Computed values

crystal & symmetry & system & method & remark & full width at half maximum of the emission band at 0 K for hole capture at charge 0 [eV] \\
\hline
monoclinic hafnium(IV) oxide & P21/c, #14 & Mo_{i}, net spin 1 μB at charge +1 and 0 μB at charge 0 & r²SCAN & the spin is unsure; the host also self-traps holes; such values missed their lab check & 0.46 \\